DFT results

DFT (LDA) predicts that vanadium substituting for Co (6-fold site) in Co₇Ge₆Hf₄ (Im3̄m) (site fraction 1/14) (remark: doubtful: it includes the strain energy of another functional's geometry) has a ΔE_sub of 0.51 eV.